Calculated properties

A Zn atom (bonded to 4 O; 3.44 Å from the defect) at an O vacancy with one H 2.9 Å away (charge -1; as H on metal; the missing O was bonded to 4 Zn; the metals nearest to the vacant site are Zn at 1.5 Å, Zn at 1.6 Å, Zn at 1.8 Å, Zn at 2.3 Å and Zn at 3.2 Å) in amorphous In-Zn-O with In:Zn = 1:2 was studied in r2SCAN (remark: not checked against measurements; a learned potential made the glass; it may ionize in a larger cell; metals trap two of the electrons, and in HSE06 such forms are almost never as stable as charge +1; without the cell's charged background, about 0.2 eV higher per unit of positive charge; with the core hole its sign may differ), where its initial-state Zn 1s core-level binding energy shift relative to the Zn average in the defect-free film equals -0.21 eV and its ΔEB(Zn 1s, initial state) with respect to the same site in the defect-free cell equals 0.07 eV. Within r2SCAN, a Zn atom (bonded to 4 O and 1 H; to 4 O without the defect; 2.02 Å from the defect) at interstitial H (charge -1; as H on metal; nearest metals Zn at 1.5 Å, Zn at 2.0 Å, Zn at 2.7 Å, Zn at 2.8 Å and Zn at 3.0 Å) in amorphous Ga-Zn-O with Ga:Zn = 1:5 (remark: not checked against measurements; a learned potential made the glass; usually not the lowest form at this charge; without the cell's charged background, about 0.2 eV higher per unit of positive charge; with the core hole its sign may differ) is found to have an initial-state Zn 1s core-level binding energy shift relative to the Zn average in the defect-free film of 0.33 eV and a ΔEB(Zn 1s, initial state) with respect to the same site in the defect-free cell of 0.15 eV.